Computed values

cyclo[CCHCHCHCH] adsorbed on Ru(10-11) / rev-vdW-DF2 (remark: this method missed its lab check) / formation energy relative to CH4(g) and H2(g): 3.95 eV
aqueous oxidation of the Si-H bond of SiH(SiH3)2-H (a cluster model of silicon) by H2O2 with F⁻, 3 additional explicit water molecules, 1 M preassociated etchant, stepwise oxidation / r2SCAN-D4/SMD//B3LYP-D4 (remark: this method missed its lab check) / Gibbs free energy barrier at 25 °C (largest rise from the reactants or any preceding minimum): 81.0 kJ mol⁻¹ / log10(k_Eyring/s⁻¹) per bond at 25 °C with 1 mol/L pre-associated etchant: -1.4
Co–Sb pair (neutral atoms, isolated), energy: CM frame, scattering: classical, potential: repulsive part, state: lowest found / scalar-relativistic CCSD(T) (remark: not checked against measurements; a point of its curve is missing; less sure, as one determinant describes the pair poorly) / elastic momentum-transfer cross section Q_m at 100 eV: 4.39 Å²
an N vacancy near the interface of Al2O3 on GaN(0001), 1.5 Å into the GaN from interface 1, the Ga face, (0001), of GaN against Al2O3, at a site bonded to 4 Ga / DFT-HSE06 (remark: one site in one model; one charge is only metastable; the defect moves or rebonds away from this site; includes a wider rearrangement of the stack; this method missed its lab check) / energy of the +1/0 transition level relative to the valence-band edge of GaN: 3.91 eV / distance below the GaN CBM of the Fermi level at which charge states +1 and 0 have equal formation energy: -0.69 eV / defect level (+1/0) above E_V of a-Al2O3: 4.32 eV / E_CBM(a-Al2O3) − ε(+1/0): 1.12 eV / energy of the +1/-1 transition level relative to the valence-band edge of GaN: 3.32 eV / distance below the GaN CBM of the Fermi level at which charge states +1 and -1 have equal formation energy: -0.11 eV
an isolated pair of neutral B and Sr atoms, lowest electronic state found, classical scattering by the repulsive part of the potential, B striking Sr at rest, by laboratory energy / scalar-relativistic r2SCAN (remark: not checked against measurements) / nuclear stopping cross section at 112 eV: 55.3 eV Å² / nuclear stopping cross section at 337 eV: 89.4 eV Å² / nuclear stopping cross section at 1123 eV: 130 eV Å² / nuclear stopping cross section at 3370 eV: 159 eV Å²
dehydrated a-SiO2 (1.4 free OH nm⁻², strained and exposed Si), Ge2H6 adsorbed, slab cell with a surface area of 1.45 nm² / rev-vdW-DF2//r2SCAN+rVV10 (remark: not checked against measurements; one patch of a glass that a learned potential made; the slab has a lower form) / molecular E_ads, negative for exothermic adsorption: -0.47 eV
elementary step Co(CH2CHCH2)(CO)3* + O* → Co(CH2CHCH)(CO)3* + OH* on Co(0001) / RPBE//rev-vdW-DF2 (remark: this method puts whole depositions too far uphill) / energy change of the surface reaction, each species adsorbed on its own: 0.02 eV
water interstitial (H2O or 2 OH) in amorphous In-Ga-Zn oxide of atomic ratio In:Ga:Zn = 5:1:6, at a site beside a void where it rests at charge 0 as two hydroxyls, with O bonded to In at 2.16 Å, In at 2.23 Å, Zn at 2.42 Å, and O bonded to In at 2.17 Å, Zn at 2.19 Å, In at 2.25 Å / DFT-r2SCAN (remark: a learned potential made the glass; not checked against measurements, and a related check on crystals missed; one site in one model; includes a lasting rearrangement of the glass) / dissociation energy ΔE_diss (intact molecule → two hydroxyls): -0.86 eV
a-InGaZnO4 at a low density of 5.53 g/cm³, O atom (bonded to 2 In and 2 Zn; to 2 In and 1 Zn without the defect; 2.74 Å from the defect) at interstitial H (charge -1; as H on metal; nearest metals In at 1.8 Å, In at 2.1 Å, Zn at 2.9 Å, In at 3.4 Å and In at 3.5 Å) / LAK on r2SCAN geometries (remark: such values missed their lab check; a learned potential made the glass; usually not the lowest form at this charge) / nuclear quadrupole coupling constant C_Q of ¹⁷O: -3.51 MHz
wurtzite-type GaN with boron substituted on 4.17% of the cation sites, (0001) film, +2% biaxial strain, one Ga46B2N48 SQS / DFT (LDA) (remark: not checked against measurements) / square of the thickness-mode electromechanical coupling factor k_t: 2.7 %
bare α-Al2O3(0001), ordered monolayer of the sulfonic acid C12H26O3S (R-SO3H → RSO3* + H*, R = dodecyl, H* on a surface anion), 2.56 molecules per nm², 1 per cell / rev-vdW-DF2 / number of gauche torsions along the tails, N_g: 0 per cell / average number of bonds anchoring the adsorbate to the surface: 2 per molecule / bond length ⟨r(O_mol–Al_surf)⟩: 1.88 Å
bare Si(001)-2×1 surface, reaction C2H4(g) → C2H4* (addition to dangling bonds; one C atom bonds to each site) at the two atoms of one dimer (bare Si and bare Si), lateral cell area of 2.36 nm² / HSE06-D3(BJ)//r2SCAN+rVV10 (remark: not checked against measurements) / adsorption energy before reaction (negative if bound): -0.87 eV / reaction energy from separated reactants to product: -2.36 eV
gaseous ScBr⁺, doublet, cation of: scandium monobromide / ωB97X-D3(BJ) / net atomic charge of scandium in the Hirshfeld scheme: 1.11 e / net atomic charge of bromine in the Hirshfeld scheme: -0.11 e / Hirshfeld spin on Sc: 1.00 / Hirshfeld spin on Br: -0.01
Ga,Nb co-doped antipolar orthorhombic Pbca Hf0.5Zr0.5O2 with 12.5% Ga and 12.5% Nb on the cation sites, fully relaxed Hf12Zr12Ga4Nb4O64 supercell, one special quasi-random structure / r2SCAN+rVV10 / average Bader charge per Ga atom: 2.02 e / average Bader charge per Hf atom: 2.73 e / average Bader charge per Zr atom: 2.69 e / average Bader charge per Nb atom: 2.88 e / average Bader charge per O atom: -1.32 e
the reaction Al(CH3CH(CH2)CH3)2* → Al(CH3CH(CH2)CH3)* + CH3CH(CH2)CH3* on Al-terminated Al3Ta(110) / harmonic transition-state theory on rev-vdW-DF2 (remark: this method missed its lab check on barriers; only an estimate, as no saddle converged) / base-10 logarithm of the forward reaction rate constant in s⁻¹ at 200 °C: 9.9 / base-10 logarithm of the forward reaction rate constant in s⁻¹ at 300 °C: 10.4 / base-10 logarithm of the forward reaction rate constant in s⁻¹ at 400 °C: 10.7 / lg(k_rev/s⁻¹) at 300 °C, site-normalised, unit coverages: 12.1
gaseous B(PH3), name: (phosphine)boron / r2SCAN-D4//ωB97X-D3(BJ) (remark: not checked against measurements; a ground state's spin is unsure) / VIE: 7.41 eV / adiabatic ionization potential: 7.18 eV / vertical electron affinity: 0.59 eV / EA_adiab: 0.97 eV